Relaxed structures from a DFT study of an O vacancy near the interface of Al2O3 on Si(001)

They can include metastable forms and reference structures, such as a clean host or a free molecule. Learned potentials proposed many of the starting structures, and made any amorphous part.

A periodic cell (Al54H4O92Si104, charge +2), relaxed in r2SCAN:
254
Lattice="10.8885 0 0 0 10.8885 0 0.0498 0.3116 31.9149" pbc="T T T"
O 4.097 7.18 0.042
Si 8.408 2.62 0.539
Si 0.277 5.411 0.549
Si 5.204 6.042 0.476
Si 6.073 10.475 0.533
Si 2.63 3.255 0.621
Si 7.806 8.823 0.638
Si 10.722 0.441 0.677
Si 3.127 8.349 0.684
Si 6.917 1.394 1.849
Si 1.477 7.043 1.795
Si 6.881 7.034 1.832
Si 1.47 1.614 1.89
Si 9.644 4.184 1.858
Si 4.17 4.43 1.897
Si 9.543 9.731 1.911
Si 4.378 9.731 2.019
Si 5.546 2.901 3.119
Si 8.274 5.628 3.14
Si 2.889 0.225 3.203
Si 0.092 8.352 3.178
Si 0.077 2.89 3.313
Si 2.782 5.71 3.283
Si 8.256 0.187 3.356
Si 5.605 8.309 3.377
Si 6.906 4.262 4.518
Si 1.473 9.731 4.534
Si 4.199 1.596 4.58
Si 1.45 4.295 4.62
Si 9.614 6.992 4.556
Si 9.625 1.543 4.678
Si 4.167 7 4.668
Si 6.934 9.688 4.709
Si 5.547 5.598 5.941
Si 0.122 0.163 5.96
Si 5.531 0.204 5.974
Si 2.819 2.92 5.959
Si 8.239 2.931 5.962
Si 0.077 5.647 5.959
Si 8.297 8.32 6.008
Si 2.8 8.383 5.964
Si 1.461 1.538 7.325
Si 6.896 1.558 7.34
Si 4.184 4.265 7.318
Si 9.608 4.281 7.327
Si 1.448 7.006 7.326
Si 6.897 6.959 7.33
Si 4.16 9.725 7.333
Si 9.657 9.702 7.336
Si 2.798 0.173 8.702
Si 8.276 0.176 8.68
Si 0.074 2.892 8.678
Si 5.522 2.913 8.689
Si 2.823 5.628 8.671
Si 8.254 5.619 8.704
Si 5.526 8.339 8.678
Si 0.101 8.353 8.703
Si 4.164 1.539 10.03
Si 1.448 4.259 10.021
Si 9.611 7.007 10.044
Si 6.908 9.696 10.033
Si 9.61 1.533 10.08
Si 6.89 4.255 10.058
Si 4.177 6.972 10.062
Si 1.438 9.702 10.085
Si 5.555 0.2 11.362
Si 2.785 2.871 11.382
Si 8.207 2.877 11.434
Si 0.082 5.633 11.363
Si 5.572 5.631 11.432
Si 2.796 8.319 11.419
Si 8.248 8.338 11.43
Si 0.066 0.159 11.464
Si 4.204 4.194 12.696
Si 9.569 4.311 12.7
Si 4.21 9.715 12.676
Si 1.437 1.536 12.8
Si 6.857 1.505 12.838
Si 1.417 6.949 12.778
Si 6.935 6.981 12.846
Si 9.559 9.696 12.841
Si 10.865 2.95 14.041
Si 2.855 5.53 14.006
Si 5.549 8.429 14.091
Si 2.879 11.014 14.075
Si 5.479 2.878 14.188
Si 8.299 5.582 14.226
Si 10.906 8.284 14.162
Si 8.177 0.154 14.26
Si 1.462 4.195 15.347
Si 4.182 6.978 15.264
Si 1.467 9.669 15.372
Si 9.524 1.657 15.505
Si 4.111 1.5 15.591
Si 6.87 4.205 15.562
Si 9.621 6.95 15.681
Si 6.791 9.686 15.694
Si 0.474 0.594 16.405
Si 2.134 2.292 16.576
Si 2.693 8.125 16.622
Si 0.536 5.797 16.744
Si 5.718 5.915 16.658
Si 7.989 8.109 17.013
Si 5.62 0.426 17.073
Si 8.005 2.712 17.052
O 1.592 7.002 17.164
O 6.867 6.924 17.323
O 6.994 1.376 17.518
H 4.919 5.372 17.775
O 3.593 8.692 17.83
H 0.152 0.364 17.852
O 0.448 5.019 18.189
O 2.021 2.352 18.252
O 8.52 8.784 18.381
O 8.378 3.27 18.507
O 5.227 0.347 18.723
Al 1.58 0.8 19.28
Al 0.941 3.552 19.293
O 1.455 9.98 19.295
Al 7.028 0.874 19.391
Al 3.69 8.194 19.472
O 8.772 0.58 19.663
O 2.375 4.575 19.742
Al 1.093 6.003 19.735
O 5.389 7.521 19.663
O 5.34 4.643 19.823
O 0.365 1.932 19.94
O 7.909 5.506 19.903
Al 8.619 9.609 19.927
O 2.203 7.415 20.026
Al 6.238 6.054 20.062
O 10.643 7.207 20.101
Al 7.734 3.667 20.167
O 6.588 2.261 20.334
Al 0.811 8.754 20.363
O 6.88 10.157 20.354
Al 4.461 11.047 20.386
O 2.922 1.007 20.455
O 0.063 4.662 20.494
Al 3.86 4.369 20.596
Al 9.103 6.563 20.71
O 4.256 9.358 20.694
Al 9.837 1.382 20.833
Al 5.992 8.688 20.919
O 10.125 9.684 20.856
O 8.006 8.047 21.015
O 9.101 2.993 21.263
O 4.127 2.992 21.684
O 6.144 6.47 21.832
O 5.194 0.678 21.947
Al 2.818 1.832 22.01
O 3.429 5.456 22.03
Al 5.859 2.437 22.074
O 6.961 3.952 22.11
Al 10.374 4.352 22.098
O 1.315 9.155 22.119
O 1.509 3.075 22.315
O 9.056 5.635 22.283
O 10.443 0.787 22.457
Al 10.539 9.817 22.629
O 6.173 9.041 22.717
Al 4.681 6.394 22.782
Al 8.08 8.341 22.813
O 7.381 1.549 22.922
O 0.725 5.497 22.944
Al 6.635 10.837 22.901
Al 2.198 4.583 22.951
O 9.866 8.078 22.966
Al 8.321 3.015 23.059
Al 7.211 5.471 23.103
O 2.075 0.882 23.291
O 3.969 7.859 23.341
Al 2.412 8.669 23.36
O 8.288 10.055 23.367
Al 0.51 1.977 23.48
O 10.078 3.216 23.509
Al 10.797 6.815 23.749
O 5.382 2.683 24.002
O 7.592 7.093 23.972
O 5.492 5.522 24.057
Al 4.874 9.145 24.322
O 2.993 4.034 24.408
O 7.929 4.288 24.391
O 1.31 7.775 24.423
O 5.755 10.72 24.536
O 3.149 9.792 24.567
O 10.59 9.918 24.591
Al 4.748 4.13 24.715
Al 2.247 0.462 25.032
Al 8.918 10.326 24.997
Al 5.18 1.366 25.11
O 1.052 2.042 25.25
O 10.246 6.121 25.288
O 3.522 1.53 25.599
Al 8.884 5.048 25.607
Al 7.195 7.575 25.575
Al 0.748 8.885 25.675
O 5.526 8.204 25.801
Al 2.361 3.099 25.858
O 8.217 8.99 26.002
O 8.614 0.745 26.1
O 1.324 10.424 26.398
O 4.522 4.203 26.494
O 1.926 5.036 26.499
O 7.717 6.135 26.502
O 5.913 1.891 26.646
O 9.901 4.341 26.911
Al 0.368 5.788 26.864
O 0.604 7.672 26.996
Al 7.451 1.331 27.222
Al 3.407 5.309 27.377
O 2.813 2.795 27.609
Al 5.252 8.172 27.62
Al 4.739 2.779 27.693
Al 8.131 9.529 27.714
Al 0.365 10.976 27.777
O 4.669 6.517 28.005
O 9.924 9.736 28.026
Al 9.688 3.075 28.072
O 7.02 8.111 28.147
O 7.985 2.667 28.239
Al 7.883 6.584 28.189
O 7.077 10.841 28.281
O 10.517 1.559 28.412
O 4.612 9.496 28.437
Al 10.771 8.184 28.527
O 9.464 7.068 28.687
O 0.56 5.486 28.755
O 4.434 1.407 28.902
Al 2.679 1.659 28.935
O 5.596 3.883 28.915
O 1.782 11.038 28.909
O 3.165 4.981 29.175
Al 5.417 10.807 29.2
O 8.028 5.232 29.262
Al 7.24 3.687 29.535
Al 4.841 5.407 29.489
O 10.071 3.644 29.731
Al 9.84 5.517 29.674
Al 1.602 4.48 29.795
O 0.822 8.562 29.846
O 1.599 2.679 29.951
Al 10.819 2.035 30.213
Al 1.512 10.005 30.352
O 5.67 5.771 30.92
O 5.774 10.949 30.877
O 0.382 0.382 31.023
O 7.587 3.249 31.14
O 10.319 6.141 31.203
H 8.269 8.779 31.156
H 3.491 2.977 31.436
O 2.737 9.744 31.485
O 1.573 4.68 31.672
O 9.79 1.977 31.842

A periodic cell (Al54H4O92Si104, charge +2), relaxed in r2SCAN:
254
Lattice="10.8885 0 0 0 10.8885 0 0.0498 0.3116 31.9149" pbc="T T T"
O 4.106 7.12 0.067
Si 8.427 2.595 0.548
Si 6.066 10.495 0.533
Si 0.288 5.427 0.577
Si 5.179 5.965 0.559
Si 7.788 8.817 0.632
Si 10.76 0.447 0.67
Si 2.668 3.254 0.676
Si 3.141 8.309 0.682
Si 1.482 7.043 1.829
Si 6.873 7.024 1.843
Si 6.928 1.387 1.871
Si 1.48 1.614 1.916
Si 9.639 4.187 1.857
Si 9.548 9.729 1.887
Si 4.159 4.409 2.008
Si 4.374 9.72 2.01
Si 2.895 0.212 3.215
Si 5.56 2.879 3.167
Si 8.272 5.628 3.151
Si 0.085 8.358 3.186
Si 0.071 2.892 3.321
Si 2.756 5.703 3.34
Si 8.266 0.17 3.361
Si 5.598 8.304 3.381
Si 6.913 4.259 4.541
Si 1.469 9.728 4.545
Si 4.201 1.573 4.605
Si 9.613 6.988 4.567
Si 9.623 1.537 4.684
Si 1.428 4.284 4.656
Si 4.164 7.002 4.688
Si 6.933 9.676 4.714
Si 0.119 0.161 5.97
Si 5.533 0.187 5.992
Si 2.814 2.905 5.974
Si 8.24 2.922 5.978
Si 0.062 5.642 5.983
Si 5.544 5.593 5.955
Si 8.292 8.31 6.017
Si 2.793 8.38 5.98
Si 1.456 1.528 7.34
Si 4.179 4.256 7.326
Si 9.6 4.272 7.347
Si 1.442 6.999 7.339
Si 6.893 6.951 7.343
Si 4.156 9.714 7.349
Si 9.652 9.696 7.342
Si 6.894 1.548 7.352
Si 2.793 0.163 8.714
Si 8.272 0.166 8.689
Si 0.069 2.883 8.691
Si 5.516 2.903 8.697
Si 2.816 5.617 8.679
Si 8.244 5.609 8.719
Si 0.093 8.346 8.712
Si 5.52 8.327 8.69
Si 4.157 1.531 10.039
Si 1.441 4.25 10.03
Si 6.902 9.687 10.041
Si 9.604 1.522 10.09
Si 6.881 4.244 10.068
Si 4.17 6.96 10.071
Si 9.604 6.999 10.052
Si 1.43 9.692 10.093
Si 5.548 0.19 11.367
Si 2.776 2.86 11.389
Si 8.2 2.865 11.442
Si 0.073 5.624 11.37
Si 5.563 5.619 11.44
Si 2.787 8.306 11.425
Si 8.239 8.329 11.437
Si 0.058 0.147 11.472
Si 4.194 4.182 12.699
Si 9.56 4.3 12.705
Si 4.202 9.703 12.676
Si 1.428 1.525 12.807
Si 6.851 1.491 12.843
Si 1.406 6.938 12.784
Si 9.55 9.685 12.849
Si 6.927 6.97 12.851
Si 10.855 2.939 14.047
Si 2.845 5.519 14.005
Si 5.539 8.418 14.092
Si 2.869 10.998 14.074
Si 5.469 2.863 14.185
Si 8.288 5.57 14.231
Si 10.893 8.271 14.169
Si 8.168 0.142 14.268
Si 1.456 4.185 15.347
Si 4.169 6.968 15.261
Si 1.455 9.658 15.374
Si 9.512 1.65 15.513
Si 4.105 1.481 15.585
Si 6.852 4.193 15.558
Si 9.608 6.936 15.688
Si 6.781 9.669 15.698
Si 0.467 0.586 16.404
Si 2.135 2.279 16.567
Si 2.682 8.115 16.621
Si 0.528 5.785 16.742
Si 5.697 5.898 16.654
Si 7.969 8.088 17.019
Si 5.61 0.408 17.072
Si 7.981 2.705 17.05
O 1.583 6.991 17.168
O 6.85 6.899 17.329
O 6.977 1.365 17.517
H 4.89 5.357 17.766
O 3.596 8.684 17.818
H 0.154 0.352 17.852
O 2.043 2.333 18.243
O 0.442 4.998 18.183
O 8.491 8.764 18.39
O 8.334 3.272 18.506
O 5.221 0.327 18.723
Al 1.584 0.783 19.266
Al 0.969 3.538 19.276
O 1.478 9.961 19.277
Al 7.013 0.866 19.391
Al 3.692 8.195 19.462
O 8.758 0.566 19.65
O 5.391 7.529 19.648
O 2.408 4.573 19.695
Al 1.103 5.985 19.72
O 5.387 4.632 19.82
O 0.361 1.925 19.902
O 7.917 5.519 19.904
Al 8.607 9.601 19.929
Al 6.25 6.072 20.045
O 2.209 7.4 20.005
O 10.65 7.178 20.093
Al 7.684 3.681 20.159
O 6.575 2.245 20.348
Al 0.823 8.729 20.334
O 2.922 0.993 20.443
O 6.864 10.159 20.374
Al 4.459 11.03 20.387
O 0.113 4.632 20.499
Al 3.882 4.37 20.566
Al 9.1 6.579 20.713
O 4.251 9.342 20.706
Al 9.82 1.41 20.785
O 10.138 9.643 20.811
Al 5.987 8.674 20.937
O 7.998 8.052 21.024
O 9.075 3.005 21.236
O 4.127 2.996 21.655
O 6.132 6.489 21.818
O 5.164 0.684 21.958
Al 2.844 1.816 21.997
O 3.427 5.454 22.002
Al 5.842 2.446 22.081
O 6.948 3.964 22.108
Al 10.368 4.35 22.083
O 1.329 9.123 22.095
O 1.526 3.052 22.302
O 9.069 5.644 22.283
O 10.444 0.771 22.379
Al 10.562 9.802 22.571
O 6.167 9.041 22.737
Al 4.672 6.391 22.77
Al 8.062 8.349 22.828
Al 2.198 4.574 22.919
O 0.721 5.48 22.945
Al 6.61 10.843 22.901
O 7.346 1.57 22.958
Al 8.308 3.029 23.045
O 9.852 8.094 22.971
Al 7.194 5.479 23.114
O 2.087 0.863 23.269
O 8.291 10.093 23.298
Al 0.497 1.937 23.406
O 3.965 7.837 23.37
Al 2.401 8.637 23.364
O 10.072 3.185 23.468
Al 10.756 6.791 23.732
O 5.311 2.698 23.999
O 5.482 5.513 24.035
O 7.573 7.087 23.977
O 2.985 4.017 24.391
O 7.917 4.285 24.394
O 1.272 7.759 24.416
Al 4.871 9.12 24.368
O 10.658 9.986 24.52
O 5.718 10.728 24.54
O 3.137 9.768 24.566
Al 4.733 4.161 24.748
Al 8.97 10.338 24.898
Al 2.201 0.397 25.007
Al 5.106 1.369 25.083
O 0.962 1.947 25.2
O 10.176 6.113 25.257
O 3.441 1.521 25.621
Al 8.798 5.087 25.648
Al 7.247 7.599 25.605
Al 2.24 3.025 25.717
Al 0.706 8.866 25.671
O 8.333 8.986 25.847
O 5.568 8.231 25.856
O 8.578 0.586 26.195
O 1.705 4.843 26.383
O 1.33 10.385 26.407
O 4.541 4.304 26.54
O 5.922 1.961 26.558
O 7.688 6.166 26.551
Al 0.263 5.783 26.837
O 9.843 4.366 26.923
O 0.522 7.646 26.976
Al 7.429 1.405 27.2
Al 3.064 4.767 27.426
Al 8.21 9.778 27.492
O 2.841 2.942 27.598
Al 4.846 2.816 27.682
Al 5.479 8.263 27.72
Al 0.414 10.976 27.796
O 7.25 8.385 28.033
O 9.952 9.792 27.969
Al 9.706 3.1 28.084
O 7.998 2.713 28.203
Al 7.624 6.646 28.295
O 7.048 10.96 28.265
O 10.584 1.602 28.396
O 5.626 6.613 28.399
Al 10.654 8.189 28.497
O 4.646 9.5 28.5
O 0.588 5.479 28.738
O 9.386 7.028 28.681
O 4.436 1.435 28.82
Al 2.705 1.743 28.939
O 1.843 11.113 28.905
O 5.615 3.829 28.956
O 3.227 5.192 29.135
Al 5.445 10.85 29.202
O 7.989 5.251 29.347
Al 4.989 5.426 29.502
Al 7.273 3.679 29.566
O 10.045 3.657 29.741
Al 9.803 5.541 29.651
O 0.777 8.651 29.746
O 1.646 2.808 29.926
Al 1.648 4.638 29.887
Al 10.87 2.097 30.213
Al 1.546 10.025 30.319
O 5.745 11.034 30.889
O 0.464 0.442 31.015
O 7.602 3.15 31.143
O 5.595 5.524 31.09
O 10.419 6.126 31.165
H 8.246 8.759 31.155
H 3.524 2.989 31.48
O 2.738 9.668 31.459
O 1.641 4.721 31.734
O 9.836 1.99 31.853

A periodic cell (Al54H4O92Si104, charge +1, net moment 1 μB), relaxed in r2SCAN:
254
Lattice="10.8885 0 0 0 10.8885 0 0.0498 0.3116 31.9149" pbc="T T T"
O 4.093 7.188 0.015
Si 8.402 2.631 0.536
Si 0.264 5.43 0.547
Si 5.199 6.054 0.474
Si 6.075 10.49 0.527
Si 2.618 3.286 0.626
Si 7.806 8.844 0.629
Si 10.714 0.468 0.685
Si 3.127 8.358 0.666
Si 6.914 1.409 1.843
Si 9.632 4.2 1.843
Si 1.468 7.061 1.78
Si 6.878 7.053 1.822
Si 1.472 1.638 1.871
Si 4.169 4.441 1.89
Si 9.544 9.755 1.901
Si 4.372 9.746 2.003
Si 5.539 2.914 3.104
Si 8.267 5.64 3.125
Si 2.877 0.242 3.178
Si 0.085 8.367 3.162
Si 8.247 0.196 3.346
Si 0.072 2.905 3.284
Si 2.775 5.725 3.263
Si 5.597 8.326 3.367
Si 6.899 4.274 4.509
Si 9.608 7.004 4.546
Si 1.465 9.748 4.521
Si 4.186 1.61 4.567
Si 1.439 4.309 4.607
Si 9.619 1.56 4.662
Si 4.157 7.012 4.657
Si 6.923 9.705 4.707
Si 0.112 0.178 5.948
Si 2.807 2.934 5.948
Si 5.538 5.609 5.93
Si 5.515 0.221 5.966
Si 8.234 2.944 5.951
Si 0.069 5.658 5.951
Si 8.289 8.33 5.996
Si 2.789 8.396 5.951
Si 1.449 1.554 7.312
Si 6.887 1.573 7.325
Si 4.173 4.278 7.304
Si 9.602 4.29 7.316
Si 1.44 7.018 7.312
Si 6.888 6.97 7.316
Si 4.146 9.739 7.321
Si 9.646 9.717 7.321
Si 2.785 0.187 8.69
Si 8.264 0.189 8.667
Si 0.064 2.903 8.672
Si 5.511 2.926 8.676
Si 2.811 5.639 8.661
Si 8.245 5.63 8.691
Si 0.091 8.367 8.689
Si 5.515 8.351 8.663
Si 4.152 1.552 10.019
Si 1.437 4.271 10.015
Si 6.88 4.268 10.048
Si 9.601 7.02 10.032
Si 6.895 9.709 10.022
Si 9.598 1.545 10.073
Si 4.165 6.985 10.052
Si 1.426 9.716 10.075
Si 5.543 0.213 11.35
Si 2.775 2.884 11.372
Si 8.196 2.889 11.424
Si 0.07 5.645 11.353
Si 5.56 5.644 11.42
Si 2.784 8.332 11.407
Si 8.236 8.351 11.417
Si 0.053 0.17 11.454
Si 4.193 4.207 12.684
Si 9.557 4.323 12.689
Si 4.198 9.729 12.665
Si 1.425 1.548 12.788
Si 6.846 1.517 12.826
Si 1.405 6.962 12.766
Si 6.924 6.993 12.834
Si 9.546 9.707 12.83
Si 10.854 2.963 14.031
Si 2.844 5.544 13.995
Si 2.866 0.137 14.066
Si 5.537 8.442 14.079
Si 8.165 0.167 14.249
Si 5.469 2.891 14.177
Si 8.286 5.594 14.217
Si 10.893 8.296 14.152
Si 1.452 4.21 15.337
Si 4.171 6.99 15.255
Si 1.454 9.68 15.365
Si 9.513 1.67 15.497
Si 4.1 1.512 15.581
Si 6.857 4.218 15.554
Si 9.608 6.962 15.672
Si 6.78 9.698 15.685
Si 0.467 0.609 16.394
Si 2.125 2.307 16.565
Si 5.706 5.929 16.649
Si 2.68 8.136 16.613
Si 0.523 5.81 16.733
Si 7.994 2.726 17.041
Si 7.977 8.121 17.003
Si 5.608 0.439 17.061
O 1.582 7.012 17.165
O 6.854 6.937 17.322
O 6.982 1.389 17.512
H 0.15 0.385 17.845
H 4.905 5.391 17.767
O 3.577 8.705 17.824
O 2.009 2.367 18.244
O 0.433 5.031 18.181
O 8.511 8.794 18.373
O 8.366 3.281 18.5
O 5.213 0.363 18.714
Al 1.563 0.814 19.264
Al 0.93 3.566 19.281
O 1.441 9.993 19.293
Al 7.015 0.888 19.378
Al 3.674 8.208 19.464
O 8.759 0.593 19.656
O 2.365 4.59 19.731
Al 1.079 6.017 19.721
O 5.371 7.533 19.659
O 5.33 4.654 19.817
O 0.351 1.947 19.931
O 7.896 5.519 19.893
Al 8.607 9.623 19.916
O 2.189 7.428 20.022
Al 6.226 6.067 20.052
O 10.629 7.219 20.092
Al 7.721 3.68 20.155
O 6.576 2.274 20.324
O 6.867 10.168 20.338
O 2.906 1.022 20.443
Al 0.796 8.767 20.357
Al 4.445 11.064 20.372
O 0.054 4.676 20.486
Al 3.848 4.382 20.586
Al 9.089 6.577 20.7
O 4.242 9.375 20.683
Al 9.824 1.398 20.823
O 10.109 9.693 20.85
Al 5.978 8.705 20.907
O 7.992 8.059 21.006
O 9.088 3.009 21.253
O 4.113 3.003 21.674
O 6.132 6.479 21.824
O 5.182 0.691 21.934
Al 2.803 1.844 21.999
O 3.417 5.469 22.02
Al 5.847 2.45 22.064
O 6.948 3.964 22.103
Al 10.36 4.367 22.088
O 1.3 9.167 22.113
O 1.496 3.089 22.305
O 9.041 5.649 22.272
O 10.428 0.801 22.446
Al 10.522 9.829 22.624
O 6.16 9.054 22.703
Al 4.669 6.407 22.773
Al 8.065 8.353 22.805
O 7.37 1.561 22.908
Al 2.185 4.597 22.942
O 0.711 5.512 22.937
Al 6.622 10.85 22.891
O 9.852 8.088 22.957
Al 8.308 3.029 23.051
Al 7.198 5.483 23.096
O 2.058 0.891 23.277
O 3.955 7.872 23.33
Al 2.397 8.683 23.353
O 8.275 10.067 23.356
Al 0.497 1.991 23.47
O 10.065 3.23 23.497
Al 10.785 6.829 23.746
O 5.373 2.695 23.991
O 5.479 5.533 24.046
O 7.575 7.107 23.965
Al 4.859 9.158 24.315
O 2.983 4.047 24.394
O 7.919 4.302 24.381
O 1.294 7.792 24.417
O 5.741 10.733 24.522
O 3.136 9.806 24.556
O 10.573 9.931 24.581
Al 4.737 4.141 24.707
Al 2.231 0.476 25.023
Al 8.901 10.343 24.989
Al 5.169 1.379 25.103
O 1.041 2.058 25.235
O 10.232 6.134 25.281
O 3.509 1.543 25.576
Al 8.872 5.059 25.603
Al 7.183 7.589 25.571
Al 0.729 8.901 25.672
O 5.511 8.215 25.788
Al 2.351 3.115 25.85
O 8.2 9.008 25.992
O 8.59 0.776 26.068
O 1.308 10.441 26.388
O 4.512 4.217 26.481
O 1.915 5.046 26.484
O 7.703 6.146 26.492
O 5.899 1.905 26.636
O 9.892 4.346 26.895
Al 0.357 5.797 26.864
O 0.592 7.684 26.985
Al 7.439 1.346 27.213
Al 3.396 5.322 27.369
O 2.81 2.802 27.592
Al 5.236 8.184 27.612
Al 4.73 2.795 27.69
Al 8.118 9.536 27.712
Al 0.359 10.985 27.784
O 4.655 6.532 27.994
O 9.911 9.746 28.004
Al 9.675 3.087 28.067
O 7.004 8.119 28.13
O 7.968 2.686 28.224
Al 7.866 6.592 28.183
O 7.069 10.853 28.265
O 10.497 1.567 28.401
O 4.605 9.52 28.411
Al 10.757 8.194 28.52
O 0.548 5.507 28.74
O 9.448 7.081 28.668
O 4.426 1.423 28.894
Al 2.668 1.678 28.932
O 5.584 3.902 28.902
O 1.779 11.054 28.899
O 3.151 4.993 29.156
Al 5.404 10.823 29.198
O 8.016 5.243 29.251
Al 7.225 3.701 29.534
Al 4.822 5.42 29.491
O 10.061 3.664 29.713
Al 9.828 5.531 29.672
Al 1.589 4.501 29.795
O 0.806 8.595 29.827
O 1.579 2.699 29.922
Al 10.806 2.051 30.213
Al 1.503 10.028 30.357
O 5.668 5.78 30.91
O 5.772 10.964 30.866
O 0.383 0.406 31.018
O 7.581 3.251 31.128
H 8.268 8.79 31.146
O 10.309 6.165 31.19
H 3.459 3.043 31.404
O 2.761 9.742 31.443
O 1.556 4.711 31.643
O 9.783 1.997 31.807
